{"compound": "triclinic LiInNb₃Cl₉", "space_group": "P1̄", "system": "(011̄) surface, Cl termination above Cl, Cl and Li, from the bulk band edges", "method": "r2SCAN meta-GGA", "electron affinity [eV]": 4.09}
{"compound": "monoclinic Y₇ScO₁₂", "space_group": "C2/c", "system": "(211̄) surface, 3 O termination above 2 O, from the bulk band edges", "method": "HSE06 hybrid DFT", "electron affinity [eV]": 1.34}
{"compound": "orthorhombic BaZn₂O₃", "space_group": "Immm", "system": "(011) surface, half a layer of Ba termination above O, from the bulk band edges", "method": "r2SCAN meta-GGA", "electron affinity [eV]": 1.01}
{"compound": "monoclinic Ag₂Ga₂Se₃S", "space_group": "C2", "system": "(001) surface, Se termination above Ga, from the bulk band edges", "method": "r2SCAN meta-GGA", "electron affinity [eV]": 4.75}
{"compound": "trigonal Bi₄GeTe₇", "space_group": "P3̄m1", "system": "(0001) surface, Te termination above Bi, Te and Bi, from the bulk band edges", "method": "HSE06 hybrid DFT", "electron affinity [eV]": 4.27}
{"compound": "InSiSe3", "space_group": "C2/m", "system": "(001) surface, ending in Se over Si, from the bulk band edges", "method": "r2SCAN+rVV10", "electron affinity [eV]": 4.49}
{"compound": "Na3As", "space_group": "P63/mmc", "system": "(10-10) surface, ending in half a plane of Na over Na2As, from the bulk band edges", "method": "r2SCAN meta-GGA", "electron affinity [eV]": 2.10}
{"compound": "cubic perovskite KMnF₃", "system": "(210) surface, MnF₂ termination above KF, from the bulk band edges", "method": "r2SCAN+U", "electron affinity [eV]": 0.97}